Simulation summary

- the aqueous cleavage of the Si-O bond of Si(OH)2F-OSiH3 (a cluster model of SiO2) by H3PO4 with H3O⁺, 3 further explicit waters, etchant at 1 mol/L, its parts already together, an alternative to the lowest path found, associative path: LC-ωPBE-D3(BJ)/SMD//B3LYP-D4 (remark: this method missed its lab check) Δ‡G at 25 °C (greatest increase from the reactants or any preceding local minimum) 72.6 kJ/mol
- aqueous etch step in which water, assisted by H₃PO₄, cleaves the Si-Si bond of the Si cluster model SiH(OH)₂-SiH₃, 3 further explicit waters, etchant at 1 mol/L, an alternative to the lowest path found, associative path: r2SCAN-D4/SMD//B3LYP-D4 (remark: this method missed its lab check) Δ‡G at 25 °C (greatest increase from the reactants or any preceding local minimum) 96.0 kJ/mol
- Si(NH₂)₂(OH)-NHSiH₃ + H₃PO₄ reaction in water (Si–N bond breaking, silicon nitride cluster model), 6 further explicit waters, etchant at 1 mol/L, an alternative to the lowest path found, associative path: ωB97M-V/C-PCM//B3LYP-D4 (remark: this method missed its lab check; rough, as a constrained structure stands in for a saddle; ωB97M-V's Si-N barriers are far below those from measured etch rates) Δ‡G at 25 °C (greatest increase from the reactants or any preceding local minimum) 80.4 kJ/mol
- aqueous-phase hydrolysis of the Si-Ge linkage by H₃O⁺ in the SiH(OH)₂-GeH₃ cluster representing SiGe, 3 further explicit waters, etchant at 1 mol/L, direct path with no adduct: LC-ωPBE-D3(BJ)/SMD//B3LYP-D4 (remark: this method missed its lab check; probably too high, as the hydronium must stay beside the bond; ωB97M-V's barriers for Ge and SiGe are far above those from measured etch rates) Δ‡G at 25 °C (greatest increase from the reactants or any preceding local minimum) 139.6 kJ/mol, log10 of the per-bond transition state theory rate in s⁻¹ at 25 °C in 1 M etchant -11.7
- Ge-O bond-breaking step in wet etching of SiGe (modeled by the GeH₂(SiH₃)-OH cluster) by liquid water, 3 further explicit waters, in pure water, associative path: ωB97M-V/SMD//B3LYP-D4 (remark: this method missed its lab check) Δ‡G at 25 °C (greatest increase from the reactants or any preceding local minimum) 104.3 kJ/mol, per-bond log10 TST rate (rate in s⁻¹) in water alone at T = 25 °C -5.5
- silicon nitride wet-etch step in which aqueous H₃O⁺ breaks the Si-N bond of the model cluster Si(NH₂)₃-NH₂ by acid hydrolysis, 2 further explicit waters, etchant at 1 mol/L, associative path: LC-ωPBE-D3(BJ)/SMD//B3LYP-D4 (remark: this method missed its lab check; ωB97M-V's Si-N barriers are far below those from measured etch rates) Δ‡G at 25 °C (greatest increase from the reactants or any preceding local minimum) 39.0 kJ/mol, log10 of the per-bond transition state theory rate in s⁻¹ at 25 °C in 1 M etchant 6.0
- acidic hydrolytic cleavage of the Ti-O bond joining Ti(OSiH₃)₂(OH) and OSiH₃ by H₃O⁺ in aqueous solution, as a cluster model of titanium silicate, 3 further explicit waters, etchant at 1 mol/L, hydrolysis: PBE0-D3(BJ)/SMD//B3LYP-D4 (remark: this method missed its lab check; the metal has fewer neighbors than in many solids, so may react far more easily than its film; the metal may hold too few waters; ωB97M-V's barriers on metals are below measured ones; forms with a further bridge, which can be much lower, were left out) Δ‡G at 25 °C (greatest increase from the reactants or any preceding local minimum) 58.1 kJ/mol, log10 of the per-bond transition state theory rate in s⁻¹ at 25 °C in 1 M etchant 2.6
- the aqueous cleavage of the Ge-N bond of GeF3-NH2 (a cluster model of the oxidised surface of a nitride of Ge) by H3PO4, 3 further explicit waters, etchant at 1 mol/L, associative path: ωB97M-V/C-PCM//B3LYP-D4 (remark: this method missed its lab check) Δ‡G at 25 °C (greatest increase from the reactants or any preceding local minimum) 96.2 kJ/mol, log10 of the per-bond transition state theory rate in s⁻¹ at 25 °C in 1 M etchant -4.1